Calculated properties

r2SCAN+rVV10 run on hexagonal KZnSb (space group P63/mmc, hexagonal) finished: theoretical density = 4.12 g/cm^3, energy relative to competing phases = -99 meV/atom, E_coh = 2.30 eV/atom
r2SCAN+rVV10 run on monoclinic Cs8Co2S5Cl3 (space group Cm, monoclinic) finished: theoretical density = 3.77 g/cm^3, energy relative to competing phases = 82 meV/atom, E_coh = 3.40 eV/atom